First-principles data

formula, space group, case, functional, remark, result
HfO4Zr, Pc, "point defect La(Zr), polar orthorhombic phase, Hf and Zr in alternate (001) planes, charge +2, spin 3/2, about C1 symmetry, nucleus: Zr with 7 O at 2.01 to 2.26 Å, 2.2 Å from the atom with the most spin", HSE, "a lower, rearranged state exists; the ground state is unsure; the defect's images may have set the spin's place", quadrupole coupling eQVzz/h of ⁹¹Zr 31.8 MHz; field-gradient asymmetry η 0.58; net spin on the atom (in its Voronoi cell) -0.027 electrons; net s spin on the atom (in its PAW sphere) -0.004 electrons; net p spin on the atom (in its PAW sphere) -0.001 electrons; net d spin on the atom (in its PAW sphere) -0.020 electrons
baddeleyite (O2Zr), -, "C(O)–V(O) pair, charge -1, spin 1/2, on the O site with 4 Zr at a mean 2.21 Å and the O site with 3 Zr at a mean 2.09 Å, about C1 symmetry, nucleus: Zr with 5 O at 2.07 to 2.32 Å and 1 C at 2.10 Å, 3.47 Å from the atom with the most spin", r2SCAN on HSE06 geometries, not checked against measurements, quadrupole coupling eQVzz/h of ⁹¹Zr 43.5 MHz